Calculated properties

HSE06 hybrid DFT run on ferroelectric LiNbO3 (R3c), Fe replacing Li (remark: a charge may not be stable; a further charge may be stable; this method missed its lab check) finished: lowest stable defect charge state = -1 e
rev-vdW-DF2//r2SCAN+rVV10 run on bare Au(100) following fluorine adsorption, 11.9 × 10¹⁴ cm⁻² F added, removal of one surface atom as AuF3(g), 1.34 nm² cell (remark: not checked against measurements; a rebuilt layer, which a real surface needn't reach; an upper bound) finished: minimum removal energy over the sites sampled, any ligands coming from the surface = 2.70 eV
r2SCAN+rVV10 run on Na2Si2O5 in the amorphous state, one triplet O2 molecule, at one cell's lowest site, centred 2.54 Å from the nearest atom of the undisturbed glass, closest contact O to Na 2.42 Å, at rest (remark: a learned potential made the glass; the search can miss sites where the gas takes an electron or reacts) finished: molecular Bader charge = -0.09 e, spin population on the molecule normalised to that of the free molecule = 0.97, intramolecular bond length = 1.231 angstrom, maximum displacement d_max of any glass atom = 0.14 angstrom, distortion energy of the glass matrix = 0.05 eV
harmonic transition-state theory on rev-vdW-DF2 run on the reaction CH3CH2OH* → CH2CH2OH* + H* on Mo(110) precovered with 4.5 N(CH3)2 per nm², 1.12 nm² cell (remark: this method missed its lab check on clean surfaces' barriers; the layer rearranges into a higher form than its reference, and a lower one may exist) finished: log10(k_f/s⁻¹) at 200 °C = 3.4, log10(k_f/s⁻¹) at 300 °C = 5.0, log10(k_f/s⁻¹) at 400 °C = 6.1, log10 k_b (s⁻¹ per site, unit coverages) at 300 °C = 3.9, log10(reaction probability per collision from the gas) at 300 °C, site blocking by the layer ignored = -8.3
optB88-vdW//rev-vdW-DF2 run on the reaction H2O* → OH* + H* on Ir(111) precovered with 1.9 (MeCp) per nm², 1.61 nm² cell (remark: not checked against measurements) finished: reaction energy with each species adsorbed separately = 0.11 eV
r2SCAN+rVV10 run on a shorted capacitor of wurtzite Al0.67Sc0.33N (0001) between Ti-ended TiN(111) electrodes, 8 cation planes thick, ordered alloy with zigzag chains of the rarer cation, rock-salt TiN strained to fit the film, abrupt single-domain model, with Pt in place of the metal of the electrode's first plane at its top interface, polarized away from the top interface, planes counted from the interface that the polarization points away from (remark: not checked against measurements; the electrode is strained by up to 5.6%; an electrode reconstructed) finished: mean QTAIM charge of the cations in cation plane 7 = 2.22 e, mean QTAIM charge of the cations in cation plane 8 = 1.76 e
r2SCAN+rVV10 run on clean monoclinic HfO2(-111) surface, C atom (bonded to H, C and 2 Co) of intact adsorbed dicobalt hexacarbonyl tert-butylacetylene, coverage 0.76 per nm² (remark: at best metastable, as a reacted form is lower) finished: r(C-H) = 1.08 angstrom, d(C–C) = 1.34 angstrom, min. C-Co bond distance = 1.91 angstrom, maximum C–Co bond length = 2.02 angstrom, Δz above the uppermost heavy atom of the adsorbate-free surface = 4.3 angstrom
r2SCAN meta-GGA run on Dy2O3 (Ia-3), Fe at an interstitial site finished: d_NN(Fe–O) at q = +5 = 1.88 angstrom, d_NN(Fe–O) at q = +3 = 1.86 angstrom, d_NN(Fe–O) at q = 0 = 2.30 angstrom, d_NN(Fe–O) at q = -1 = 1.86 angstrom
r2SCAN+rVV10 run on bare TiN film surface, (100) orientation, reaction MeOH → OMe* + H* (dissociative adsorption), 1.16 nm² cell (remark: this method missed its lab check on barriers; its electronic state is in doubt) finished: activation barrier relative to the adsorbed state = 0.37 eV, apparent activation energy (TS relative to the separated reactants) = -0.47 eV, barrier for the reverse reaction = 0.33 eV
HSE06 hybrid DFT run on wurtzite GaN (P63mc), O on N's site next to S on N's site, net spin 1 μB at charge +1 and 0 μB at charge 0 (remark: one charge is never the lowest (negative U); the pair isn't bound at some charges; one vibration describes it poorly; such values missed their lab check) finished: Huang–Rhys factor in charge state +1, starting from the geometry of charge state 0 = 44, 1D effective phonon energy ħΩ, charge +1, +1/0 CCD = 27 meV, 1D effective phonon energy ħΩ, charge 0, +1/0 CCD = 28 meV, emission bandwidth at 0 K for hole capture by a center of charge 0 = 0.45 eV
r2SCAN+rVV10 run on P-3m1 hexagonal La2O3 (11-20) film, free-standing, 8 cation layers, indexed on a 3.9 × 3.9 × 6.1 Å cell, with 4 H2O taken up on each face per 41 Å² cell (remark: not checked against measurements; some molecules are loosely bound and turn easily; sensitive to the arrangement of H) finished: cation interlayer relaxation Δd_1,2 vs. bulk (counted from the higher-E_vac surface) = 3.3 %, cation interlayer relaxation Δd_2,3 vs. bulk (counted from the higher-E_vac surface) = -0.6 %, cation interlayer relaxation Δd_3,4 vs. bulk (counted from the higher-E_vac surface) = 0.6 %, cation interlayer relaxation Δd_4,5 vs. bulk (counted from the higher-E_vac surface) = -0.5 %, cation interlayer relaxation Δd_5,6 vs. bulk (counted from the higher-E_vac surface) = 0.7 %, cation interlayer relaxation Δd_6,7 vs. bulk (counted from the higher-E_vac surface) = -0.6 %
r2SCAN+rVV10//rev-vdW-DF2 run on reaction Ni(CH3N(CH3)CH2C(CH3)O)(dmap)* → Ni(dmap)* + CH3N(CH3)CH2C(CH3)O* on Ni-terminated δ-Ni2Si(100) (axes b < a < c), dmap: 1-dimethylamino-2-propoxide (remark: the same calculation in rev-vdW-DF2 missed its lab check) finished: activation energy (E_a) relative to the adsorbed reactant state = 0.57 eV